Simulation summary

[HSE06 on r2SCAN geometries] amorphous InGaZnO_x (In/Ga/Zn molar ratio 1/4/1), O atom (bonded to 2 Ga and 1 Zn; 2.72 Å from the defect) at interstitial H (charge -1; as H on metal; nearest metals Ga at 1.5 Å, Zn at 1.7 Å, Ga at 2.9 Å, Ga at 3.3 Å and Ga at 3.4 Å) (remark: such values missed their lab check; a learned potential made the glass; usually not the lowest form at this charge): quadrupole coupling C_Q of ¹⁷O = 5.57 MHz
[DLPNO-CCSD(T)/CBS//B3LYP-D4 plus ωB97M-V/SMD solvation] reaction HCl + GeCl(OH)2(OGeH3) → GeH3(OH) + GeCl2(OH)2 in aqueous solution, undissociated molecules at 1 mol/L in pure water, no explicit solvent (remark: checked against only a few measurements): Gibbs energy of reaction at 25 °C = -22.5 kJ/mol
[r2SCAN + Landauer transport] Si substituting for Ni at the Σ9 (221)[1-10] symmetric tilt grain boundary in CsCl-type NiAl, 4.06 solute atoms per nm² (remark: this method missed its lab check on pure metals' clean boundaries; a lower structure may exist; may not be converged): specific resistance added to the clean boundary's = 0 fΩ m², specific resistance = 1.11 fΩ m², mean electron reflection probability = 54.1 %, Landauer conductance per area = 0.4855 ×10¹⁵ S/m²
[ωB97M-V//ωB97X-D3(BJ)] gaseous SiF2(NMe2), name: (dimethylamido)difluorosilicon: change in the cation's energy on relaxing from the neutral's geometry = -1.21 eV, change in the anion's energy on relaxing from the neutral's geometry = -0.85 eV